Computed values

1. bare Si(100), with buckled dimers (p(2×2)), surface Si atom (bonded to 3 Si, and to N of the adsorbate; 0.4 Å below the adsorbate-free surface's top heavy atom; one of 2 alike) beside intact adsorbed ZrCp(NMe2)3, coverage 0.85 per nm²: r2SCAN+rVV10 (remark: partly dissociated, with a bond stretched by over 18%) Si-Si bond length (min) 2.34 angstrom, longest Si-Si bond distance 2.37 angstrom, Si–N(ads) bond length 1.87 angstrom